Calculated properties

| compound | symmetry | case | method | remark | result |
|---|---|---|---|---|---|
| amorphous Ni48Al12N40 | - | melt-quenched, begun with parallel moments | GGA-PBEsol | some light atoms bonded to each other; partly a metal with trapped N2 molecules; its elements have begun to separate, so it may depend on the cell's size; not fully relaxed; a learned potential made the glass | g(EF) 0.55 states/(eV atom) |
| α-quartz silica | No. 154 | S–Li complex (S_O–Li_i), μ_tot(q = 0) = 1 μB, μ_tot(q = -1) = 0 μB | HSE06 + one-dimensional multiphonon theory | one charge is never the lowest (negative U); the carrier changes its orbital on the way; depends on where the coupling is taken; such values missed their lab check badly, and real capture can be far faster | electron-capture cross section of the 0 charge state at 300 K, direct multiphonon process 2.4e-15 cm²; electron-capture cross section of the 0 charge state at 150 K, direct multiphonon process 1.5e-15 cm²; electron-capture cross section of the 0 charge state at 450 K, direct multiphonon process 3.2e-15 cm²; direct multiphonon electron capture coefficient at 300 K for the defect in charge state 0 4e-08 cm³/s; activation energy of the electron capture cross-section near 300 K, charge state 0 0.02 eV |
| cobalt | No. 194 | uniaxial deformation normal to the (10-10) planes, Poisson effect suppressed | r²SCAN | past the first instability in PBEsol | true stress at 15% tensile strain 26.2 GPa; true stress at 18% tensile strain 27.8 GPa; true stress at 18.8% tensile strain 28.2 GPa; true stress at 19.5% tensile strain 28.6 GPa; true stress at 21% tensile strain 29.4 GPa; true stress at 24% tensile strain 30.4 GPa |
| antiferrodistortive strontium titanate | - | vanadium-on-Ti substitution, μ_tot(q = +1) = 0 μB, μ_tot(q = 0) = 1 μB | HISS | depends on the cell's size; may include a distortion of the host itself | mass-weighted atomic displacement between the relaxed +1 and 0 charge states 2.35 amu^½ Å; largest shift in atomic position between the relaxed +1 and 0 charge states 0.17 angstrom |
| niobium disilicide | No. 180 | Be dissolved, chemical-potential range limited by precipitation of the pure elements or by vacancies forming spontaneously, without other compounds as competing phases | PBEsol on r²SCAN geometries | not checked against measurements | Nb-rich equilibrium activation enthalpy of interstitial diffusion, with its most stable site as the zero of energy 3.07 eV; Si-rich equilibrium activation enthalpy of interstitial diffusion, with its most stable site as the zero of energy 2.08 eV |
| zinc oxide | - | Pb-on-Zn substitution (Pb_Zn), charge +1, spin 1/2, about C3v symmetry, nucleus: Zn with 4 O at 1.95 to 2.01 Å, 3.31 Å from the atom with the most spin, mean of 3 alike | HSE06 | the isotropic part lacks core polarization | a_iso(⁶⁷Zn) -2.66 MHz; b(⁶⁷Zn) (hyperfine convention A∥ = a + 2b) 0.32 MHz |
| the reaction HCHO* → HCO* + H* on Ir(111) precovered with 3.1 acac per nm² | - | 1.61 nm² cell, acac: acetylacetonate | r²SCAN+rVV10//rev-vdW-DF2 | the same calculation in rev-vdW-DF2 missed its lab check on clean surfaces' barriers; the layer rearranges into a higher form than its reference, and a lower one may exist; the layer has a lower arrangement that the search missed; the search may have missed a lower arrangement of the layer; the saddle is mainly another motion than the bond's breaking | barrier height from the adsorbed reactant to the transition state 0.08 eV |
| amorphous gallium zinc oxide with an atomic Ga:Zn ratio of 1:1 | - | Ga atom (bonded to 4 O; 2.90 Å from the defect) at an O vacancy holding one H (charge +1; as H on metal; the missing O was bonded to 1 Ga and 2 Zn; nearest metals Zn at 1.7 Å, Zn at 2.0 Å, Ga at 2.9 Å, Ga at 3.0 Å and Ga at 3.4 Å) | HSE06 on r²SCAN geometries | such values missed their lab check; a learned potential made the glass | NQCC C_Q for Ga-71 34.8 MHz |
| ZnO (P63mc) at a doping level of 2.6×10²¹ cm⁻³ (6.25% substitution of Zn by Hf) | - | periodic array of neutral dopants, at the undoped r2SCAN lattice, a competing form, site symmetry 3m | r²SCAN | not checked against measurements | energy above the ground-state defect configuration with 3m site symmetry 0.02 eV; mean nearest-neighbour distance of hafnium 1.961 angstrom; shortest Hf nearest-neighbor distance 1.955 angstrom; longest first-neighbour distance around the hafnium atom 1.963 angstrom; distance of Hf from the ideal lattice position 0.13 angstrom |
| F on O's site in amorphous In-Ga-Zn oxide (In:Ga:Zn = 1:1:2) | - | at an O site originally bonded to Ga at 1.79 Å, Ga at 1.85 Å, Zn at 1.94 Å | HISS | a learned potential made the glass; not checked against measurements; one site in one model; it settled at another place or with other bonds | Fermi level, counted upwards from the conduction band minimum, at which the ion takes two electrons and parts into a neutral O vacancy and a distant ion (charge +1) 0.02 eV |
| gaseous Ti(NMe2)(OH)2 | - | name: (dimethylamido)dihydroxotitanium | G0W0@ωB97X-D3(BJ)//ωB97X-D3(BJ) | not checked against measurements | binding energy of occupied level 1, counted from the highest, with levels of like energy grouped 7.0 eV; binding energy of occupied level 2, counted from the highest, with levels of like energy grouped 8.5 eV; binding energy of occupied level 3, counted from the highest, with levels of like energy grouped 10.9 eV; binding energy of occupied level 4, counted from the highest, with levels of like energy grouped 11.6 eV; binding energy of occupied level 5, counted from the highest, with levels of like energy grouped 11.9 eV; binding energy of occupied level 6, counted from the highest, with levels of like energy grouped 12.9 eV |
| the gas-phase oxidative addition Rh(MeCp) + HBr → RhH(MeCp)Br | - | - | CCSD(T)//ωB97X-D3(BJ) | the same calculation in ωB97M-V missed its lab check on transition metals' reaction enthalpies | molar reaction enthalpy ΔrH at T = 298 K -247.0 kJ/mol |
| reaction Ru(chd)(CO)3* → Ru(CO)3* + chd* on Ru(10-15) precovered with 5.9 CO per nm² | - | 1.69 nm² cell, chd: 1,3-cyclohexadiene | harmonic transition-state theory on optB88-vdW//rev-vdW-DF2 | the same calculation in rev-vdW-DF2 missed its lab check on clean surfaces' barriers; the barrier may be far too high, as the path may not begin at the reactant's lowest pose; may be too fast, as any rise to the separated fragments isn't counted; DFT didn't follow the whole path | log10 kf(200 °C) in s⁻¹ 0.3; log10 kf(300 °C) in s⁻¹ 2.8; log10 kf(400 °C) in s⁻¹ 4.5 |
| protonolysis reaction Sn(OH)3Cl(g) + H2O(g) → Sn(OH)4(g) + HCl(g) | - | - | ωB97X-D3(BJ) | - | S(TS) − S(separated reactants) at 298 K and 1 bar on the singlet spin surface -167.9 J/(mol K); zero-point vibrational energy contribution to the enthalpy of activation from separated reactants along the singlet path -1.3 kJ/mol |
| gas-phase reaction Cu(Me-amd) → Cu + Me-amd | - | Me-amd: N,N'-dimethylacetamidinato | a collision-limit estimate on PBE0-D3(BJ) | not checked against measurements | upper bound on log10(k∞/s⁻¹) at 400 °C -1.7 |
| elementary step Al(C2H5)2I* → Al(C2H5)2* + I* on the Al/Cu-terminated η2-CuAl(001) surface, with cell axes ordered b < c < a | - | - | rev-vdW-DF2 | this method puts whole depositions too far uphill | reaction energy E_rxn, non-interacting separate adsorbates 0.04 eV |
| the reaction CH3CH2OH* → CH3CH2O* + H* on Rh(111) precovered with 1.9 acac per nm² | - | 1.57 nm² cell, acac: acetylacetonate | r²SCAN+rVV10//rev-vdW-DF2 | the same calculation in rev-vdW-DF2 missed its lab check on clean surfaces' barriers; the barrier may be too high, as the path starts above the reactants' lowest state; the slab's lower magnetic state isn't used | barrier height from the adsorbed reactant to the transition state 1.05 eV; reverse activation barrier from the separately adsorbed products 0.99 eV |
| unpassivated MgO(100) surface | - | etch step PF3(g) → F (on 2 Mg) + PF2 (on 2 Mg and 1 O), with the surface's Mg-O parted (PF3 breaking its P-F bond), 1.41 nm² supercell | r²SCAN+rVV10 | - | slab HOMO energy vs. vacuum before the reaction step -5.47 eV; E_LUMO − E_vac of the slab before reaction -1.40 eV |
| tetragonal ZrO2:Ge,Ce (P42/nmc, 3.12% Ge and 3.12% Ce relative to all cations) | - | 0 GPa, Zr30GeCeO64 quasirandom supercell, single configuration | LDA | not checked against measurements | one third of the trace of the optical dielectric tensor 5.65 |
| decomposition of Ru(CO)5* to Ru(CO)4* + CO* on Al-terminated RuAl(100) with an overlayer of 14.9 Al atoms nm⁻² | - | 1.61 nm² surface supercell | harmonic transition-state theory on r²SCAN+rVV10//rev-vdW-DF2 | the same calculation in rev-vdW-DF2 missed its lab check on clean surfaces' barriers; the surface itself rearranges; the layer is metastable; may be too fast, as any rise to the separated fragments isn't counted; further bonds break past the saddle | log10 of the probability of reaction per surface impingement from the gas at 300 °C 0.0 |
| hexagonal lanthanum oxide | No. 164 | Hf–vacancy complex (Hf_La–V_O), charge 0, spin 1/2, on the O site with 4 La at a mean 2.39 Å, about Cs symmetry, nucleus: La with 7 O at 2.37 to 2.78 Å, 3.86 Å from the atom with the most spin | HSE06 | hardly checked against measurements for such a metal; this charge is never the stable one; the orbital term is left out, and may be large; the isotropic part lacks core polarization | isotropic HFCC for lanthanum-139 -9.50 MHz; lanthanum-139 axial hyperfine parameter b (with A∥ = a + 2b) 2.24 MHz |
| amorphous indium gallium oxide with an atomic In:Ga ratio of 1:5 | - | O atom (bonded to 3 Ga at 1.81 to 1.89 Å), defect-free quenched configuration #8 | r²SCAN with semicore states | such values missed their lab check; a learned potential made the glass | ¹⁷O quadrupolar coupling constant C_Q 4.88 MHz |
| amorphous 1:4:1 indium-gallium-zinc oxide | - | O atom (bonded to 2 Ga and 1 Zn; 3.10 Å from the defect) at an O vacancy (charge 0; the missing O was bonded to 3 Ga; nearest metals Ga at 1.5 Å, Ga at 1.6 Å, Ga at 2.6 Å, Ga at 3.5 Å and Zn at 3.5 Å) | r²SCAN | not checked against measurements; a learned potential made the glass; with the core hole its sign may differ | initial-state O 1s core-level binding energy shift relative to the O average in the defect-free film -0.69 eV; defect-induced initial-state shift in the O 1s binding energy of the same atom -0.57 eV |
| a bilayer of GaSe-type In2SSe (S-In-In-Se from the bottom) on GaSe-type In2SSe (Se-In-In-S from the bottom) in AbbA AccA stacking | - | sites lettered from the bottom, anions in capitals | HSE06-D3(BJ) on r²SCAN+rVV10 geometries | not checked against measurements; sensitive to the layer spacing, which this method didn't relax | stacking energy relative to AbbA BaaB 133.82 meV per unit cell |
| baddeleyite-type hafnium oxide | - | Si–vacancy complex (Si_Hf–V_O), O site in a shell of 3 Hf, mean radius 2.08 Å, charge states 0 and -1 with net moments of 0 μB and 1 μB respectively | DD-r²SCAN | - | mass-weighted atomic displacement between the relaxed 0 and -1 charge states 5.50 amu^½ Å; largest shift in atomic position between the relaxed 0 and -1 charge states 0.64 angstrom |
| dissociation of adsorbed Si2H6 into 2 SiH3* on Si-terminated Mo3Si(110) precovered with 3.7 PF3 nm⁻² | - | 1.35 nm² surface supercell | r²SCAN+rVV10//rev-vdW-DF2 | not checked against measurements; the layer rearranges into a higher form than its reference, and a lower one may exist | reaction energy E_rxn, non-interacting separate adsorbates -0.60 eV |
| Sb2Te3 | - | recoiling Te atom, tetradymite structure, bonded to 3 Sb, 140-atom cell at 0 K, at r2SCAN+rVV10's lattice, kicked about 3° off the line of one of its bonds, towards that neighbour, 3° from pointing at a bonded neighbour, 53° from the c axis, on a line that passes 0.2 Å from the Sb atom 3.0 Å ahead, one trajectory after a recoil of 35.7 eV | PBEsol on r²SCAN geometries | not checked against measurements; may depend on the cell's size, as an interstitial ended nearer an image of its vacancy; a replacement chain ran right across the periodic cell, so a large crystal's damage may differ | E_stored (relaxed defect configuration) 4.10 eV |
| amorphous indium gallium oxide with an atomic In:Ga ratio of 2:1 | - | In atom (bonded to 4 O and 1 H; to 5 O without the defect; 1.90 Å from the defect) at an O vacancy holding one H (charge -1; as H on metal; the missing O was bonded to 2 In and 1 Ga; nearest metals Ga at 1.8 Å, In at 2.0 Å, In at 2.4 Å, In at 3.4 Å and In at 3.5 Å) | HSE06 on r²SCAN geometries | such values missed their lab check, which had only other elements; a learned potential made the glass; it may ionize in a larger cell; metals trap two of the electrons, and in HSE06 such forms are almost never as stable as charge +1; includes a lasting rearrangement of the glass | C_Q (e²qQ/h) of ¹¹⁵In 289 MHz |
| hydrogen-terminated germanium (100)-(2×1) with one hydrogen atom at each end of every dimer | - | band of the antisymmetric deformation of CH3 bonded to N (mixed with the antisymmetric deformation of CH3 bonded to C; scissor of CH2 bonded to C and N; the higher in wavenumber of 2 such; 4 modes per cell) at the reacting site after the step Ge-H* + Hf(NEtMe)4 → Ge-Hf(NEtMe)3* + HNEtMe, 1.3 nm² supercell | rev-vdW-DF2 | not checked against measurements; the product may have lower forms | integrated IR absorption intensity per cell, polarised along the surface normal 3.0 km/mol |
| structurally amorphous Ta72Al18N10 | - | generated by melt quenching | r²SCAN on PBEsol geometries | a learned potential made the glass | approximate Ta share of the PDOS at EF 97 %; approximate Al share of the PDOS at EF 2 %; approximate N share of the PDOS at EF 1 % |
| bare AlN(10-10) | - | N atom (in C4H12N2Sn; bonded to 2 C and Sn) of reacted Sn(NMe2)4 (split into C4H12N2Sn (on Al and N), C2H6N (on Al and N) and C2H6N (on Al)), coverage 0.59 per nm² | HSE06 ΔSCF on r²SCAN+rVV10 geometries | not checked against measurements; other products may be lower | ΔEB(N 1s) vs. gas-phase Sn[N(CH3)2]4 (N bonded to 2 C and Sn) -1.43 eV |
| silicon | - | Sn–Ni complex (Sn_Si–Ni_i), charge +1, spin 1/2, about Cs symmetry, nucleus: Si with 1 Ni at 2.26 Å and 4 Si at 2.34 to 2.47 Å, 2.26 Å from the atom with the most spin | DD-PBE0 on HSE06 geometries | sensitive to the k-mesh; the isotropic part lacks core polarization | A_iso(²⁹Si) -4.49 MHz; ²⁹Si anisotropic hyperfine parameter b (with A∥ = a + 2b) -7.88 MHz |